Computed values

* vacuum-separated Hf0.5Zr0.5O2 (101) slab containing 12 cation planes and constructed from the non-centrosymmetric orthorhombic structure (space group Pca2_1), c-axis polarization, alternating hafnium and zirconium planes, uptake of 1 OH⁻ per 37 Å² on the positive face and as many H⁺ on the negative face: r²SCAN on r²SCAN+rVV10 geometries (remark: not checked against measurements) surface energy γ (mean of both faces, relative to the crystal and free H2O at 0 K) 1.26 J/m², E − E_ref (ref.: bulk monoclinic P21/c with isolated H2O at 0 K) 296.2 meV per cation, energy of the parent bulk crystal relative to the bulk monoclinic (P21/c) phase 54.6 meV per cation, E_ads per charge pair put on the faces of the bare film by taking up H2O (negative if favourable) -3.662 eV
* vacuum-separated ZrO2 (011) slab containing 8 cation layers and constructed from the monoclinic structure (space group P21/c), ε_xx = ε_yy = -1.5%, clean slab: LDA on r²SCAN+rVV10 geometries (remark: not checked against measurements) surface energy γ (mean of both faces, relative to the equally strained crystal) 1.76 J/m², relative energy (unstrained monoclinic P21/c bulk taken as zero) 503.4 meV per cation, parent-crystal energy at the film's strain, referenced to the bulk monoclinic P21/c phase at zero strain -3.1 meV per cation, magnitude of the vacuum-level step across the film 0.00 eV
* free-standing HfO2 slab (parent phase: non-polar orthorhombic Pbcn, orientation: (100), cation layers: 6), indices defined for lattice constants 4.9, 5.7, 5.2 Å, nothing adsorbed: one-shot HSE06 on r²SCAN+rVV10 orbitals and geometries (remark: not checked against measurements) surface energy γ (mean of both faces) 1.95 J/m², excess energy over the monoclinic bulk crystal (space group P21/c) 667.6 meV per cation, energy of the parent bulk crystal relative to the bulk monoclinic (P21/c) phase 65.4 meV per cation